Calculated properties

m-hafnium(IV) oxide, lanthanum substituting for hafnium, charge +2, spin 3/2, about C1 symmetry, nucleus: Hf with 7 O at 2.00 to 2.31 Å, 7.45 Å from the atom with the most spin / PBEsol on HSE06 geometries (remark: a lower, rearranged state exists; the isotropic part lacks core polarization) / isotropic ¹⁷⁷Hf hyperfine coupling a: -5.22 MHz / axial ¹⁷⁷Hf hyperfine coupling b (A∥ = a + 2b): 0.46 MHz